Calculated properties

Q: What does r²SCAN+rVV10 give for an unsupported 6-cation-layer (001) slab cleaved from ferroelectric o-ZrO2 (Pca21) (polar axis c, 1×2 cell, with 2 × (OH⁻ added on the positive face and H⁺ added on the negative face), doped with 1 Mg for Zr and 1 O vacancy per 53 Å² cell, dopants in the outermost cation layer at the polarization's negative face) (remark: not checked against measurements)?
A: The mean change on doping in the bond vectors of cation layer 1, counted from the polarization's positive face is 0.01 Å, the mean change on doping in the bond vectors of cation layer 2, counted from the polarization's positive face is 0.01 Å, the mean change on doping in the bond vectors of cation layer 3, counted from the polarization's positive face is 0.02 Å, the mean change on doping in the bond vectors of cation layer 4, counted from the polarization's positive face is 0.07 Å, the mean change on doping in the bond vectors of cation layer 5, counted from the polarization's positive face is 0.28 Å and the mean change on doping in the bond vectors of cation layer 6, counted from the polarization's positive face is 0.41 Å.

Task: estimate the r²SCAN+rVV10 result for the reaction Co* + 2 Hacnac(g) → Co vacancy holding 2 H + Co(acnac)2(g) (acnac = 4-iminopent-2-en-2-olate) at a top Co atom (originally bonded to 5 O) on clean CoO(100) (1.42 nm² cell) (remark: this method missed its lab check on which materials etch; a structure isn't fully relaxed; another spin state is close in energy).
Answer: ΔE_rxn per atom removed (overall reaction) -0.68 eV